DFT results

| crystal | system | theory | remark | net unpaired spin inside the atomic Voronoi polyhedron [electrons] |
|---|---|---|---|---|
| 4H-SiC | fluorine in an interstitial position complexed with oxygen in an interstitial position (F(i)–O(i)), 4H polytype, charge 0, spin 1/2, about Cs symmetry, nucleus: C with 4 Si at 1.89 to 1.91 Å, 2.79 Å from the atom with the most spin | r2SCAN on HSE06 geometries | this charge is never the stable one | 0.089 |